{"formula": "one hafnium atom on an unsupported 1H-WSe2 monolayer with two neighbouring columns of selenium removed", "case": "at its landing site", "xc": "r²SCAN+rVV10", "remark": "this method missed its lab check", "distance from the sheet's mid-plane [Å]": 1.85}
{"formula": "lone Sr atom on a free-standing 1H-MoS2 sheet, one layer thick, with Nb substituting for one Mo", "case": "at the saddle point for penetration through the sheet", "xc": "r²SCAN+rVV10", "distance from the sheet's mid-plane [Å]": 0.00, "Bader charge of Sr [e]": 1.19, "Sr magnetic moment (Hirshfeld) [μB]": 0.06, "net spin magnetization [μB]": 1, "shortest Sr–Mo interatomic distance [Å]": 2.36, "shortest Sr–S interatomic distance [Å]": 2.55}
{"formula": "Nb adatom on a free-standing 1T-HfSe2 monolayer with a nearest-neighbour Se divacancy across the layer, one vacancy in the top and one in the bottom face", "case": "at its landing site", "xc": "r²SCAN+rVV10", "remark": "this method missed its lab check", "distance from the sheet's mid-plane [Å]": 1.79}
{"formula": "one F atom on free-standing monolayer 1H-MoS2 with two S vacancies, one in each face and as close as they can be", "case": "landing-site geometry", "xc": "r²SCAN+rVV10", "distance from the midplane of the sheet [Å]": 1.32, "Bader charge on F [e]": -0.70, "local magnetic moment of F (PAW sphere) [μB]": 0.00, "d_min(guest F–sheet Mo) [Å]": 2.17, "max. atomic displacement (sheet) [Å]": 0.16, "total magnetic moment μ_tot (spin contribution) [μB]": 1}
{"formula": "one Mn atom on free-standing pristine monolayer h-BN, at 2% biaxial tension", "case": "where it lands", "xc": "r²SCAN+rVV10", "remark": "this method missed its lab check", "distance from the sheet's mid-plane [Å]": 3.44}